Compound & Space group & System & Method & Result \\
\hline
VIrAl2 & Fm-3m & (110) surface, 6.4 Å film & DFT (PBEsol) & work function 4.67 eV \\
Ag4Cu & R-3m & (0001) surface, 11.4 Å film & HSE12s & calculated band gap 0.00 eV \\